Computed values

## V_Ga near the interface of Al2O3 with the As-terminated (001) face of In0.5Ga0.5As, 5.4 Å into the In0.5Ga0.5As from interface 2, the lower As-terminated (001) face of In0.5Ga0.5As against Al2O3, at a site bonded to 4 As
HISS results
remark: one site in one model; a metastable level in HSE06; the same calculation in HSE06 missed its lab check
-2/-3 trap level above the In0.5Ga0.5As valence band edge: 0.84 eV

## uncovered (111) face of CoSi2 with a terminal silicon–cobalt–silicon trilayer, Cl atom (bonded to Mo, and to Si and Co of the surface) of intact adsorbed MoOCl4, coverage 0.91 per nm²
r²SCAN ΔSCF on r²SCAN+rVV10 geometries results
remark: its lab check passed, but had no case like this; partly dissociated, with a bond stretched by over 18%; at best metastable, as a reacted form is lower
Cl 2p3/2 binding energy (referenced to the Fermi level, calibrated to one measured line): 198.56 eV

## H-terminated Si(100)-(2×1) (one H per dimer atom), band of the O-C stretch of CH3 bonded to O (the lower in wavenumber of 2 such; one mode per cell) at the reacting site after the step Si-H* + Hf(OMe)4 → Si-Hf(OMe)3* + MeOH, 1.2 nm² cell
rev-vdW-DF2 results
remark: the product may have lower forms
mean bond distance of the stretching bonds: 1.406 angstrom

## clean GaAs(110), C atom (in C2H6N; bonded to 3 H and N; one of 2 alike) of the adsorbed product of the step Hf(NMe2)4 → Hf(NMe2)3* + NMe2*, coverage 0.74 per nm²
HSE06 ΔSCF on r²SCAN+rVV10 geometries results
remark: not checked against measurements; the product may have lower forms
core-level C 1s binding-energy shift relative to C bonded to 3 H and N in gaseous Hf(NMe2)4, a mean over 8 such atoms: -0.94 eV

## N2O adsorbate on Mo(110) precovered with ethylcyclopentadienyl at an areal density of 2.3 nm⁻², 1.75 nm² cell
rev-vdW-DF2 results
remark: an adsorbed state may be short-lived; it may split as it lands
shortest N–Mo bond length between adsorbate and surface: 2.04 angstrom
shortest O–Mo bond length between adsorbate and surface: 2.01 angstrom
internal N-N bond length of the adsorbate: 1.35 angstrom
N–O bond length in the adsorbate: 1.47 angstrom

## [GeCl(OH)(H2O)2] dissolved in water, seesaw, singlet
B3LYP-D4/C-PCM with no outer waters results
highest vibrational wavenumber in the harmonic approximation: 3825 cm^-1

## hydroxylated α-Al2O3(0001), with 15.3 bridging OH per nm², reaction O-H* + (O)2ZrCl2* → (O)3ZrCl* + HCl (later ligand exchange; following O-H* + ZrCl4 → O-ZrCl3* + HCl and then O-H* + O-ZrCl3* → (O)2ZrCl2* + HCl; the grafted Zr is bonded to two O and one OH of the surface), 1.37 nm² cell
r²SCAN+rVV10 results
remark: other bonds change too; the saddle covers only part of the step
E_ZPE(TS) − E_ZPE(initial state): -0.11 eV

## Hf + Tl system (two neutral atoms in free space), lowest electronic state found, head-on collision, by centre-of-mass energy
scalar-relativistic Hartree-Fock results
remark: not checked against measurements; lacks spin-orbit coupling, which matters here
distance of closest approach at 1 eV: 2.411 angstrom
distance of closest approach at 3 eV: 2.196 angstrom
distance of closest approach at 10 eV: 1.902 angstrom
distance of closest approach at 30 eV: 1.598 angstrom
distance of closest approach at 100 eV: 1.279 angstrom

## amorphous In-Zn oxide (In:Zn = 1:5), O atom (bonded to 2 In and 2 Zn; 2.85 Å from the defect) at an O vacancy (charge 0; the missing O was bonded to 4 Zn; nearest metals Zn at 1.6 Å, Zn at 1.7 Å, Zn at 1.8 Å, Zn at 2.5 Å and In at 3.0 Å)
HSE06 on r²SCAN geometries results
remark: such values missed their lab check; a learned potential made the glass; it may ionize in a larger cell
¹⁷O NMR quadrupolar coupling parameter C_Q: 2.75 MHz

## protonolysis reaction MoOCl4(g) + HBr(g) → MoOBrCl3(g) + HCl(g)
transition-state theory with Eckart tunneling on PBE0-D3(BJ)//ωB97X-D3(BJ) results
remark: the same calculation in ωB97M-V missed its lab check on rates
log10 of the high-pressure-limit rate constant (cm³ molecule⁻¹ s⁻¹) at 100 °C: -17.7
log10 of the high-pressure-limit rate constant (cm³ molecule⁻¹ s⁻¹) at 200 °C: -16.8
log10 of the high-pressure-limit rate constant (cm³ molecule⁻¹ s⁻¹) at 300 °C: -16.1
log10 of the high-pressure-limit rate constant (cm³ molecule⁻¹ s⁻¹) at 400 °C: -15.7

## atomic C adsorbed on Si-terminated tetragonal WSi2(112) precovered with 4.8 F per nm², 1.24 nm² cell
optB88-vdW//rev-vdW-DF2 results
remark: the same calculation in rev-vdW-DF2 missed its lab check on clean surfaces; the surface itself rearranges
formation energy ΔE_f with respect to gaseous CH4 and H2: 2.19 eV
weakening of adsorption relative to the clean surface (positive if weaker): 0.10 eV

## Au (gold) (Fm-3m, cubic), Be_Au
optB86b-vdW on r²SCAN geometries results
remark: not checked against measurements
E_sol(Be) vs. bulk Be: 0.37 eV